LaYIr₂Zn (space group Pmmn), 4.5 GPa | r2SCAN meta-GGA | volume 20.3 Å³/atom
RuO4 (space group I-42m) | LDA+U | volume 13.2 Å³/atom